polar orthorhombic (Pca21) HfO2 with Y on 12.5% of the cation sites, Ce on 6.25% of the cation sites and compensating vacancies on 3.12% of the O sites, stress-free, one quasi-random Hf26Y4Ce2O62 cell, single domain, axis 1 the long one and 3 along the polarization as counted from fluorite; DFT-r2SCAN (remark: not checked against measurements; the polar phase is strongly distorted); piezoelectric stress constant e33: -0.45 C/m²; piezoelectric stress constant e31: -0.22 C/m²; piezoelectric stress constant e32: -0.72 C/m²; piezoelectric stress constant e15: 0.16 C/m²; piezoelectric stress constant e24: 0.59 C/m²
gaseous MeCHO, name: acetaldehyde; r2SCAN-D4//ωB97X-D3(BJ) (remark: this method's mean absolute error is over its lab check's limit); first vertical ionization energy: 9.96 eV
one Cu atom on free-standing pristine monolayer h-BN, at 4% biaxial tension; r2SCAN+rVV10 (remark: this method missed its lab check); maximum binding energy over all sites, relative to the free atom (positive = bound): 0.67 eV; energy at the top of the pass-through barrier, relative to the atom far from the sheet: 4.43 eV; lowest-energy-site energy with respect to bulk copper: 3.47 eV; saddle-point energy for Cu permeation through the sheet, relative to bulk Cu: 8.57 eV
MnO⁺ + OH + 2e⁻ channel in electron ionization of gas-phase MnO(OH); PBE0-D3(BJ)//ωB97X-D3(BJ) (remark: not checked against measurements); thermodynamic energy threshold E_thr at 0 K: 12.18 eV
glassy InGaZnO4, In atom (bonded to 6 O; 3.54 Å from the defect) at an O vacancy (charge 0; the missing O was bonded to 2 In, 1 Ga and 1 Zn; nearest metals In at 1.8 Å, Zn at 1.9 Å, Ga at 2.2 Å, In at 2.7 Å and Zn at 3.2 Å); LAK on r2SCAN geometries (remark: such values missed their lab check, which had only other elements; a learned potential made the glass); ¹¹⁵In C_Q: -229 MHz
SiH⁺ + OH + 2e⁻ channel in electron ionization of gas-phase SiH(OH); r2SCAN-D4//ωB97X-D3(BJ) (remark: not checked against measurements); thermodynamic energy threshold E_thr at 0 K: 13.18 eV
the reaction Mo(N(CH3)2)* + H* → Mo* + HN(CH3)2* on Si-terminated hexagonal MoSi2(10-11); r2SCAN+rVV10//rev-vdW-DF2 (remark: this method puts whole depositions too far uphill); ΔEr (each adsorbed species calculated separately): 0.97 eV
bare, unpassivated (100) TiN, N atom (bonded to 2 C and Zr, and to Ti of the surface; one of 3 alike) of intact adsorbed Zr(NMe2)4, adsorbate coverage of 0.86 per nm²; r2SCAN+rVV10; N–C bond length: 1.46 Å; N–Zr bond length: 2.21 Å; interatomic distance of the N-Ti bond (adsorbate to substrate): 2.28 Å; vertical offset Δz from the highest non-H atom of the pre-adsorption surface: 2.3 Å
wurtzite GaN (P63mc), O on N's site next to interstitial F, charge +1, spin 1/2, about C1 symmetry, nucleus: F with 1 Ga at 1.84 Å, part of the defect, 2.18 Å from the atom with the most spin; PBEsol on HSE06 geometries (remark: this charge is never the stable one); net unpaired spin inside the atomic Voronoi polyhedron: 0.072 electrons
monoclinic ZrO2 (P2_1/c, #14), C-vacancy pair (C_{O}–v_{O}), charge -1, spin 1/2, on the O site with 4 Zr at a mean 2.21 Å and the O site with 3 Zr at a mean 2.09 Å, about C1 symmetry, nucleus: Zr with 6 O at 2.04 to 2.28 Å, with the most spin; PBEsol on HSE06 geometries (remark: hardly checked against measurements for such a metal; the orbital term is left out, and may be large; the isotropic part lacks core polarization); Zr-91 spin-dipolar hyperfine constant A_dip (A∥ = A_iso + 2A_dip): -14.6 MHz
a-SiO2 with CH3 bonded to surface Si at 4.1 groups/nm², surface Si atom (bonded to 2 O and 2 C; 1.8 Å below the surface's top heavy atom); r2SCAN on r2SCAN+rVV10 geometries (remark: one small patch, and a learned potential made the glass); ground-state QTAIM charge of Si: 3.02 e; net Bader charge of the core-ionized silicon atom, core-hole charge included: 2.58 e
lone calcium atom on a free-standing one-layer 1H-MoS2 membrane with a top-side S vacancy dimer; r2SCAN+rVV10 (remark: not checked against measurements); penetration barrier from above, relative to the landing site: 6.03 eV; through-sheet diffusion barrier from below, starting at the landing site: 5.27 eV
Pt (Fm-3m, #225), freestanding 0.63-nm-diameter nanowire oriented along the [100] direction, periodic cell containing 8 atoms; DFT-PBEsol; fractional coordination loss 1 − ⟨Z⟩/Z_bulk of the ideal cut (neighbors within 3.32 Å): 44 %; undercoordinated atom fraction (as cut, before relaxation): 100 %
a-In–Ga–Zn–O with cation ratio In:Ga:Zn = 1:3:2, Zn atom (bonded to 5 O; 2.86 Å from the defect) at interstitial H (charge +1; as a hydroxyl; nearest metals Ga at 2.4 Å, Zn at 2.6 Å, In at 2.6 Å, Ga at 2.7 Å and Zn at 2.9 Å); DFT-r2SCAN (remark: not checked against measurements; a learned potential made the glass; without the cell's charged background, about 0.2 eV higher per unit of positive charge; with the core hole its sign may differ); initial-state Zn 1s core-level shift (CLS) from the mean Zn binding energy in the defect-free film: -0.02 eV; initial-state Zn 1s core-level binding energy shift relative to the same atom in the defect-free structure: 0.04 eV
Mn-substituted polar orthorhombic ZrO2 with Mn on 3.12% of cation sites and 1.56% of the O sites vacant to compensate it, no applied stress, one SQS realization with cell contents Zr31MnO63; DFT-HSE06 (remark: not checked against measurements); theoretical band-gap energy (counting any defect levels): 3.74 eV
Ir (Fm-3m, #225), substrate-free layer, 1.78 nm thick, parallel to the (111) plane, slab of 8 atomic layers, ordered H adlayer (7.8 atoms/nm²) on the top surface, 300 K, transport along [10-1], projected onto atomic spheres; DFT-r2SCAN; layer-resolved ballistic conductance fraction (layer 6 from the top): 11.7 %; layer-resolved ballistic conductance fraction (layer 7 from the top): 14.0 %; layer-resolved ballistic conductance fraction (layer 8 from the top): 16.1 %